Simulation summary

When B9C2N9 (space group Cm) is calculated with r²SCAN+rVV10, the volume is 8.8 A^3/atom.
We ran r²SCANh on Nb8B8O31S (space group Cm) and found that its volume is 9.0 A^3/atom.
We ran r²SCAN+rVV10 on Pt11Te13 (space group P3m1) and found that its volume is 23.2 A^3/atom.
We ran r²SCAN+rVV10 on K2Au (space group P63/mmc) and found that its volume is 47.4 A^3/atom.
When Ba4Sr3IClF12 (space group P-6) is calculated with DFT-r2SCAN, the volume is 18.9 A^3/atom.
When Cu2HfI6 (space group P-3) is calculated with r²SCAN+rVV10, the volume is 33.8 A^3/atom.
When WNi6In (space group P-3m1) is calculated with DFT-r2SCAN, the volume is 12.1 A^3/atom.
We ran DFT-r2SCAN on MgZr12CdC6Te4 (space group P-6) and found that its volume is 18.3 A^3/atom.